Simulation summary

* aqueous W-O scission with HBr as the etching species (WO2(OH)-OWO2OH cluster for WO3), 3 more waters included explicitly, 1 mol dm⁻³ etchant with its components already associated, metal first takes up the new ligand: r²SCAN-D4/SMD//B3LYP-D4 (remark: this method missed its lab check; includes the metal's uptake of water; the metal may hold too few waters; forms with a further bridge, which can be much lower, were left out) Gibbs energy change ΔG for forming the prereaction complex from the separated reactants at 25 °C -17.3 kJ/mol, ΔG‡(TS1) vs. separated reactants (W–Br formation, 25 °C) -10.9 kJ/mol, free-energy difference at 25 °C (first intermediate, with the bond intact and a non-water entering group attached to the metal, minus separated reactants) -33.4 kJ/mol, ΔG(TS2, 2 H transfers) vs. separated reactants at 25 °C 15.6 kJ/mol, ΔG of the second intermediate vs. separated reactants (bond intact, new ligand other than H2O on the metal, 25 °C) -8.3 kJ/mol, relative Gibbs energy of TS3 (W-O scission, 25 °C, separated reactants = 0) 16.3 kJ/mol
* wurtzite GaN alloyed with Zn and Ge at 12.5% and 12.5% of the cation sites, respectively, fully relaxed Ga36Zn6Ge6N48 supercell, one special quasi-random structure: r²SCAN+rVV10 mean Born effective charge of Ga, ⊥ c 2.66 e, average Born effective charge of Ga along the c axis 2.79 e, mean Born effective charge of Ge, ⊥ c 3.11 e, average Born effective charge of Ge along the c axis 3.24 e, mean Born effective charge of Zn, ⊥ c 1.90 e, average Born effective charge of Zn along the c axis 2.04 e